DFT results

Q: What does rev-vdW-DF2//r2SCAN+rVV10 give for CF4 adsorbed on bare hexagonal La2O3(0001) (coverage 0.83 per nm², intact) (remark: not checked against measurements)?
A: The adsorption energy (negative if bound) is -0.18 eV.

Task: estimate the HSE06-D3//r2SCAN+rVV10 result for EtSH adsorbed on bare Si(111), with adatoms and rest atoms (2×2) (adsorbed without dissociation, 0.65/nm²) (remark: the same calculation in r2SCAN+rVV10 missed its lab check; at best metastable, as a reacted form is lower in r2SCAN+rVV10).
Answer: adsorption energy (negative if bound) -0.92 eV

Q: What does r2SCAN+rVV10//rev-vdW-DF2 give for NiCl2 at Ni-terminated Ni2Si(100) (δ phase, b < a < c axis convention) precovered by 13.4 Si per nm² (A = 1.05 nm²) (remark: the same calculation in rev-vdW-DF2 missed its lab check on clean surfaces; the surface itself rearranges; it may split as it lands)?
A: The adsorption energy E_ads (negative = bound) is -3.37 eV and the change in adsorption energy relative to the clean surface (positive = weaker binding) is 0.32 eV.

Task: estimate the r2SCAN+rVV10//rev-vdW-DF2 result for Si3H8 adsorbed on Co/Si-terminated CoSi(100) precovered with 8.5 Cl per nm² (1.17 nm² cell) (remark: the same calculation in rev-vdW-DF2 missed its lab check on clean surfaces; the surface itself rearranges; it may split as it lands; the slab's lower magnetic state isn't used).
Answer: adsorption energy E_ads (negative = bound) -0.40 eV

Q: What does r2SCAN+rVV10//rev-vdW-DF2 give for AlF3 adsorbed on RuAl(110) exposing both Al and Ru atoms (remark: the same calculation in rev-vdW-DF2 missed its lab check; the slab's lower magnetic state isn't used)?
A: The adsorption energy E_ads (negative = bound) is -1.95 eV and the reaction energy of formation from solid aluminum, gaseous HF and gaseous H2 is -5.74 eV.

Q: What does RPBE-D3//r2SCAN+rVV10 give for MeOH adsorbed on bare monoclinic ZrO2(001) (adsorbed without dissociation, 0.93/nm²) (remark: the surface is metastable, as it has a lower form; at best metastable, as a reacted form is lower in r2SCAN+rVV10)?
A: The adsorption energy (negative if bound) is -1.21 eV.

Q: What does RPBE//rev-vdW-DF2 give for chd adsorbed on Ir(111) precovered with 1.9 (Cp) per nm² (1.61 nm² cell, chd: 1,3-cyclohexadiene) (remark: the same calculation in rev-vdW-DF2 missed its lab check on clean surfaces; the layer has a lower arrangement that the search missed)?
A: The adsorption energy E_ads (negative = bound) is -0.20 eV.

Task: estimate the ωB97M-V//r2SCAN+rVV10 result for dicobalt hexacarbonyl tert-butylacetylene adsorbed on amorphous HfO2 with 6.7 F per nm² (adsorbed without dissociation, 0.84/nm²) (remark: not checked against measurements; one small patch, and a learned potential made the glass; the surface is metastable, as it has a lower form).
Answer: adsorption energy (negative if bound) -1.47 eV